{"formula": "baddeleyite (zirconium dioxide)", "case": "C incorporated on the O sublattice, charge +1, spin 1/2, on the O site with 3 Zr at a mean 2.09 Å, about C1 symmetry, nucleus: Zr with 7 O at 2.04 to 2.31 Å, 3.22 Å from the atom with the most spin", "xc": "PBEsol on HSE06 geometries", "remark": "this charge is never the stable one", "⁹¹Zr quadrupole coupling constant C_Q [MHz]": -39.8, "site spin magnetisation (Voronoi-cell integration) [electrons]": 0.013}
{"formula": "HfZrO4", "sg": "Pc", "case": "interstitial H next to interstitial H, polar orthorhombic phase, Hf and Zr in alternate (001) planes, charge -1, spin 1/2, about C1 symmetry, nucleus: Zr with 1 H at 2.10 Å and 7 O at 2.10 to 2.37 Å, with the most spin", "xc": "DD-PBE0 on HSE06 geometries", "remark": "not checked against measurements; this charge is never the stable one", "⁹¹Zr quadrupole coupling constant C_Q [MHz]": 29.8}